formula  space group  system  theory  remark  result
amorphous Si$_{3}$N$_{4}$ network  -  reaction Si-N + HCl → Si-Cl + H-N of one molecule with one Si-N bond, at one 1.8 Å bond picked as typical, with the attacked Si bonded to 4 N, and the leaving N to 3 Si at angles of 100° and 135° to the bond  r2SCAN on r2SCAN+rVV10 geometries  the same calculation in r2SCAN+rVV10 missed its lab check on reaction energies; a learned potential made the glass; other bonds change too; the molecule splits at another bond first  ΔE$_{r}$ with respect to the isolated gas molecule and the empty glass host (exothermic if < 0) 1.58 eV
CF$_{2}$ adsorbed at the a-Al$_{2}$O$_{3}$ surface with an F density of 7.2 per nm²  -  coverage 0.90 per nm², intact  r2SCAN+rVV10  not checked against measurements; one small patch, and a learned potential made the glass; the surface is metastable, as it has a lower form; at best metastable, as a reacted form is lower in r2SCAN+rVV10  E$_{ad}$ (negative values indicate attraction to the surface) -1.13 eV
Si$_{2}$H$_{6}$* → 2 SiH$_{3}$* on Br-precovered Mo(110) (3.6 Br/nm²)  -  1.12 nm² cell  harmonic transition-state theory on RPBE//rev-vdW-DF2  an adsorbed state may be short-lived; only an estimate, as no saddle converged; further bonds break past the saddle  log10 of the reverse rate constant in s⁻¹ at 300 °C, per site at unit coverages -6.0
the gas-phase dissociation InCp → In + Cp  -  -  ωB97M-V//ωB97X-D3(BJ)  not checked against measurements  energy required to break the bond at T = 0 K 3.16 eV
gaseous AsH2  -  name: arsenic dihydride  CCSD(T)//ωB97X-D3(BJ)  -  adiabatic ionisation potential (AIP) 9.35 eV
amorphous Ga2O3  -  Ga atom (with a share of the trapped electrons; neighbours O at 1.88, 1.96, 1.97 and 2.18 Å; nearest metal Ga at 2.41 Å; 3.43 Å from the defect) at interstitial H (charge -1; as a hydroxyl; nearest metals Ga at 2.2 Å, Ga at 2.7 Å, Ga at 3.0 Å, Ga at 3.2 Å and Ga at 3.3 Å)  LAK ΔSCF on r2SCAN geometries  not checked against measurements; a learned potential made the glass; metals trap two of the electrons, and in HSE06 such forms are almost never as stable as charge +1; includes a lasting rearrangement of the glass; without the cell's charged background, about 0.2 eV higher per unit of positive charge  core-electron binding energy shift ΔCEBE of Ga 2p from the Ga mean in the defect-free film -0.91 eV
diamond cubic Si  Fd$\bar{3}$m, No. 227  defect pair of a carbon interstitial and a substitutional boron impurity, charge 0, spin 1/2, about C2v symmetry, nucleus: Si with 4 Si at 2.34 to 2.36 Å, 4.55 Å from the atom with the most spin, mean of 4 alike  HSE  the isotropic part lacks core polarization  ²⁹Si a$_{iso}$ -3.53 MHz; ²⁹Si dipolar hyperfine coupling T (A∥ = a$_{iso}$ + 2T) -1.10 MHz
bare (111)-oriented iridium surface  -  Mo atom (in C4MoO4; bonded to 4 C, and to 3 Ir of the surface) of reacted Mo(CO)6 (split into C4MoO4 (on Ir) and 2 × CO (on Ir)), coverage 0.98 per nm²  r2SCAN ΔSCF on r2SCAN+rVV10 geometries  not checked against measurements; other products may be lower; less sure for a transition metal in a compound  Mo 3d5/2 core-level shift vs. Mo bonded to 6 C in gaseous molybdenum hexacarbonyl (adsorbate-free surface work function added) -1.76 eV; initial-state part of the Mo 3d5/2 shift (relative to Mo bonded to 6 C in gaseous hexacarbonylmolybdenum, after adding the adsorbate-free surface's work function) 0.79 eV; final-state (screening) part of the Mo 3d5/2 shift (relative to Mo bonded to 6 C in gaseous hexacarbonylmolybdenum, after adding the adsorbate-free surface's work function) -2.55 eV